First-principles data

Ni$_2$SnBi (P$\bar{6}$m2), at p = 16 GPa
functional: PBEsol
DOS near E$_F$ (about ±0.4 eV): 0.465 states/eV per atom

Sc3C2F (P-3m1), P-3m1 order with 17% unlike pairs
functional: WC
DOS near E$_F$ (about ±0.4 eV): 0.527 states/eV per atom